Computed values

| Compound | Symmetry | Method | Rigidity modulus [GPa] | Young's modulus [GPa] |
|---|---|---|---|---|
| WCrO$_5$ | P4/n | r2SCAN+U | 41 | 95 |
| NiNbSrLi$_2$Na$_3$As$_4$ | P1 | r2SCAN+rVV10 | 26 | 66 |
| Hf3Ti | P63/mmc | r²SCAN | 58 | 149 |
| ordered Mg$_{0.2}$Zn$_{0.8}$Se | P3m1 | r²SCAN | 26 | 68 |
| SnGa$_3$ZnN$_5$ | P2$_1$ | r²SCAN | 94 | 239 |
| Ca$_5$B$_3$O$_9$F | Cm | r²SCAN | 37 | 97 |
| Ru$_4$Ba$_3$O$_{12}$ | Im-3m | r²SCAN | 107 | 268 |
| MoO$_2$F$_2$ | Cmcm | r²SCAN | 24 | 56 |
| Nb$_2$CrO$_6$ | P4$_2$/mnm | r²SCAN | 109 | 284 |
| L12 SnPd$_3$ | - | r²SCAN | 62 | 165 |
| Ho2Ni3Si5 | Ibam | r²SCAN | 84 | 211 |
| Cr2AlSi3 | P4mm | r²SCAN | 130 | 316 |
| HgZn2Sb3 | Pbca | r²SCAN | 28 | 72 |
| Ru$_4$Ag$_3$Te$_8$SeCl | Pm | r²SCAN | 40 | 104 |
| K2TiTeO6 | Fm-3m | r²SCAN | 124 | 301 |
| BaLaThCu3Sb4 | Cc | r2SCAN+rVV10 | 47 | 116 |
| RuBO$_3$ | R-3c | r²SCAN | 96 | 253 |
| RhSn | Pnma | r²SCAN | 49 | 130 |
| AgAuSiSe3 | Cc | r²SCAN | 14 | 35 |
| PdPt2S3 | Pmmm | r²SCAN | 30 | 85 |
| InRbI$_2$ | Pnma | r2SCAN+rVV10 | 7 | 17 |
| GeH | P-3m1 | r2SCAN+rVV10 | 19 | 45 |
| GaIn$_2$Cu$_3$Se$_6$ | C2 | r²SCAN | 26 | 68 |
| ReZnN$_3$ | R3c | r²SCAN | 31 | 89 |
| VAu$_3$Te$_4$ | P-43m | r2SCAN+rVV10 | 15 | 39 |
| AgTcSc$_2$ | P4/mmm | r²SCAN | 35 | 95 |
| HgTl$_2$SiSe$_4$ | I-42m | r2SCAN+rVV10 | 13 | 35 |
| Sc$_3$B$_3$N | P-3m1 | r²SCAN | 125 | 300 |
| Hf2AlC MAX phase | P63/mmc | r²SCAN | 114 | 272 |
| CoAs$_2$ | P2$_1$/c | r²SCAN | 104 | 252 |
| Cu2GeO3 | Cmc21 | r2SCAN+U | 20 | 51 |
| Lu$_2$PoS$_2$ | Immm | r2SCAN+rVV10 | 29 | 73 |